First-principles data

- AlCd2NaTe4 [I-42m, tetragonal]: PBE0 atomic volume 34.8 Å³/atom
- PbHfSe3 [Amm2]: r2SCAN E_form -1.00 eV/atom
- IrPbRhSc3 [I4/mmm, tetragonal], ordered I4/mmm structure with 80% unlike-atom pairs: r2SCAN mass per unit volume 9.079 g/cc, average nearest-neighbor distance 2.838 angstrom, unit-cell edge length a 4.505 angstrom, unit cell dimension c 22.97 angstrom
- La3LuMg4 [P4/mmm, tetragonal]: r2SCAN atomic volume 29.9 Å³/atom
- HgTi2C [R-3m]: PBEsol atomic volume 14.4 Å³/atom
- NiO4V [P2/c, monoclinic], -0.75% [010] uniaxial strain: r2SCAN atomic volume 9.2 Å³/atom
- AlNi [R-3m, rhombohedral]: RPA@r²SCAN total energy with respect to the CsCl structure type 218.4 meV atom⁻¹
- Co3NiSi6Ta2 [R3m, rhombohedral], under an applied pressure of 12 GPa: PET-OMAD-S (machine-learned potential) atomic volume 12.9 Å³/atom
- Al2NbNi2Rh3 [P3m1, trigonal]: vdW-DF-cx average DOS within approximately ±0.2 eV of the Fermi level 0.710 states/eV per atom
- B2N4PSc3 [I-4m2, tetragonal]: PBEsol lowest optical phonon frequency at Γ (imaginary shown as negative) -353.4 cm-1
- CsN2V [Fd-3m, cubic]: LDA (remark: doubtful) hole conductivity effective mass (directional harmonic mean) 0.251 m_e
- Al2C3W5 [R-3m, rhombohedral], under an applied pressure of 10 GPa: r2SCAN volume strain ε_V -3.673 %
- In2O [Imma, orthorhombic]: SevenNet-l3i5 (machine-learned potential) E_form -0.54 eV/atom
- H4I4SeTe3Zr4 [R3m, rhombohedral]: rVV10 atomic volume 23.1 Å³/atom
- SeSnTe [P3m1, trigonal]: r²SCAN+rVV10 (remark: doubtful: it includes the strain energy of another functional's geometry) E_form -0.27 eV/atom
- MoCo [R-3m]: rSCAN (remark: not the ground state) E_form 0.33 eV/atom
- Cl3CsV [P6_3/mmc, hexagonal], (0001) plane strained biaxially by +1.5%: PBEsol+U (remark: doubtful: the run may have ended in a false, metastable or unconverged electronic or spin state) net magnetization 0.45 μ_B/atom
- BiS2 [C2/m, monoclinic], +1.6% [001] uniaxial strain: r²SCAN+D3(BJ) atomic volume 24.3 Å³/atom
- CoS2Ta [P2_1/c, monoclinic], under an applied pressure of 6 GPa: HSE06+D3(BJ) calculated bandgap 0.00 eV
- As2AuIn3S2 [P-4m2, tetragonal]: HSE06 calculated E_g^dir 0.205 eV
- Ba2CuPt3Sn4 [P-4m2, tetragonal]: r2SCAN atomic volume 24.1 Å³/atom
- Ir4Rh4Zn4Al3Ga [P-42m]: LDA (remark: doubtful) average DOS within approximately ±0.4 eV of the Fermi level 0.323 states/eV per atom
- As2BeGeNa2 [P3m1, trigonal]: r²SCAN0 calculated bandgap 2.51 eV
- Cd2S2SeTeZn2 [Ama2, orthorhombic]: PET-OMat-S (machine-learned potential) polycrystalline shear modulus in the Voigt-Reuss-Hill approximation 20.47 GPa, Young's modulus (Voigt–Reuss–Hill average) 54.01 GPa, highest zone-center phonon frequency of the computed cell 270.6 cm-1, E − E(C2 ordering) 15.11 meV atom⁻¹, Voigt-Reuss-Hill Poisson ratio ν_VRH 0.319, longitudinal wave speed c_L in a polycrystal 3.946 km/s